Calculated properties

crystal & system & method & remark & potential energy (relative to the slab at rest and the projectile far away) [eV] \\
\hline
clean W(100) surface & one impact of a neutral 8 eV He atom, incident along the normal, on a line that passes 0.70 Å from W at the top and 1.64 Å from W 1.5 Å below the top, slab at 0 K, at the moment of the greatest force on the projectile & r2SCAN+rVV10 on r2SCAN geometries & not checked against measurements; one trajectory, not a mean & 5.91 \\
clean Pt(111) surface & one impact of a neutral 14.3 eV Xe atom, incident axis tilted 45° from the surface normal, two top-layer Pt atoms 1.72 and 1.99 Å off axis, slab T = 0 K, at the time step of largest force on the projectile & r2SCAN+rVV10 on r2SCAN geometries & not checked against measurements; one trajectory, not a mean & 3.42 \\
Si(100)-(2×1) with Cl-saturated dimers (1 Cl on each dimer Si) & one impact of a neutral 25 eV H atom, incident along the normal, on a line that passes 1.91 Å from Si 1.2 Å below the top and 0.14 Å from Si 2.5 Å below the top, slab at 0 K, at the moment of the greatest force on the projectile & r2SCAN & not checked against measurements; the pseudopotentials make the closest collision's repulsion too low; one trajectory, not a mean & 23.08 \\
free sheet of graphene & one impact of a neutral 35 eV Ar atom, incident along the normal, aimed at a point 0.1 Å from the middle of the widest gap between the top atoms, on a line that passes 1.32 Å from C at the top and 1.36 Å from C at the top, slab at 0 K, at the moment of the greatest force on the projectile & r2SCAN+rVV10 on r2SCAN geometries & not checked against measurements; one trajectory, not a mean & 18.79 \\
amorphous SiO2 (1.4 free OH nm⁻²) & one impact of a neutral 25 eV Ar atom, incident along the normal, aimed at a point 0.1 Å from the middle of the widest gap between the top atoms, on a line that passes 0.78 Å from O 3.4 Å below the top and 1.48 Å from Si 3.7 Å below the top, slab at 0 K, at the moment of the greatest force on the projectile & r2SCAN & not checked against measurements; one trajectory, not a mean; a learned potential made the glass & 8.14 \\
clean Cu(111) surface & one impact of a neutral 5 eV Cl atom, perpendicular incidence, nominal impact point 0.1 Å from the topmost Cu, incidence axis 0.10 Å from Cu in the top layer and 1.36 Å from Cu 2.1 Å below that layer, T_s = 0 K, evaluated at the projectile's force maximum & r2SCAN & not checked against measurements; one trajectory, not a mean & 2.65 \\
rearranged a-Si3N4 slab with NH2 and NH species & one impact of a neutral 35 eV Ar atom, incident along the normal, aimed at a point 0.1 Å from the middle of the widest gap between the top atoms, on a line that passes 1.87 Å from H 2.1 Å below the top and 0.54 Å from N 3.1 Å below the top, slab at 0 K, at the moment of the greatest force on the projectile & RPBE on r2SCAN geometries & not checked against measurements; one trajectory, not a mean; a learned potential made the glass & 12.71 \\
bare Mo(110) & one impact of a neutral 5 eV Cl atom, incident along the normal, aimed at a point 0.1 Å from the highest Mo atom, on a line that passes 0.10 Å from Mo at the top and 1.47 Å from Mo 2.1 Å below the top, slab at 0 K, at the moment of the greatest force on the projectile & RPBE on r2SCAN geometries & not checked against measurements; one trajectory, not a mean & 4.01 \\